{"compound": "a free-standing (001) film of 9 cation layers cut from rutile (P42/mnm) TiO2", "system": "bare", "method": "r2SCAN+rVV10", "remark": "not checked against measurements; these methods wrongly put other TiO2 phases below rutile", "total energy referenced to the bulk rutile structure (space group P42/mnm) [meV per cation]": 534.2}
{"compound": "gaseous WMe6", "system": "name: hexamethyltungsten", "method": "ωB97M-V//ωB97X-D3(BJ)", "E(cation//rearranged cation) − E(cation//neutral) [eV]": -2.87, "E(anion, optimized) − E(anion, neutral geometry) [eV]": -0.41}
{"compound": "single N-for-O substitution in a low-density model of amorphous InGaZnO4 at 4.75 g/cm³", "system": "O site, original bond lengths 1.82 Å (Ga), 2.15 Å (In), 2.16 Å (In)", "method": "DD-PBE0", "remark": "a learned potential made the glass; not checked against measurements, and a related check on crystals missed; one site in one model", "energy change on filling the oxygen vacancy from ½N2 (charge 0 before and -1 after, Fermi level at the conduction band edge, negative if favourable) [eV]": -0.53, "energy change on filling the oxygen vacancy from ½N2 (charge +2 before and -1 after, Fermi level at the conduction band edge, negative if favourable) [eV]": -2.35}
{"compound": "SiO2/Si(001) (model 4)", "system": "mean line of the regular Si atoms inside the amorphous SiO2 in a stack", "method": "HSE06 ΔSCF", "remark": "one small model of the interface; includes this model's interface dipole", "XPS binding energy of Si 2p with respect to the silicon valence band edge, calibrated to a single experimental line [eV]": 103.25}